fluoralforsite (barium fluoride phosphate), (0001) facet by band alignment in G0W0 (on r²SCAN's bands) => E_vac − E_VBM (G0W0, lowest-energy surface) 7.09 eV, E_vac − E_CBM (G0W0, most stable face) -1.14 eV
ScAsTe in Pnma, temperature: 300 by a constant relaxation time in r²SCAN with spin-orbit coupling => Seebeck coefficient α (no doping, 300 K) 108 μV K⁻¹
InSn2S4 in Cmmm by a learned potential, on slabs that it relaxed and DFT didn't => area-weighted surface energy of the Wulff shape (MLIP-relaxed slabs, no DFT relaxation) 0.30 J/m², area fraction of the dominant facet family in the Wulff shape (MLIP-relaxed slabs, no DFT relaxation) 46 %, flatness of the Wulff polyhedron based on surface slabs relaxed only with a machine-learned force field 1.362, equilibrium crystal shape (ECS) elongation from MLFF-relaxed slabs without DFT relaxation 1.31, Wulff particle sphericity Ψ (surface slabs relaxed by a machine-learning force field, not DFT) 0.88
Sr3Ge2N2 in P2_1/m by r²SCAN => formation enthalpy -0.81 eV/atom
cubic antiperovskite Sr3AsN by r²SCAN+rVV10 => crystallographic density Dx 4.49 g cm⁻³, energy relative to competing phases 27 meV/atom, atomisation energy per atom 3.85 eV/atom
Mg3Zr5C in P6_3/mcm by r²SCAN (remark: the magnetic order is undecided) => site magnetic moment (max.) 0.06 μ_B, Js 0.04 T, absolute spin polarisation at the Fermi level 15 %, energy of the lowest non-ferromagnetic order relative to the ferromagnetic state 0.6 meV per magnetic atom
Pd4Pt5Al4 in I4/m, (321) surface by r²SCAN => Ead of F using r²SCAN -1.346 eV
MgSb4Se7 in C2/m by r²SCAN+rVV10 => compression modulus 32 GPa
BeSn7Nb8O28 in C2, spin polarization neglected by r²SCANh => average volume per atom 14.3 Å^3/atom
Ac2HgIn in Pmma by r²SCAN => compression modulus 44 GPa
(105)-oriented SrRu2Sb2 surface in I4/mmm by PBEsol => specific surface energy 0.96 J/m²
Gd2W4O15 in P2_1/c by BEEF-vdW (remark: the magnetic order is undecided) => net magnetization 0.00 μB per atom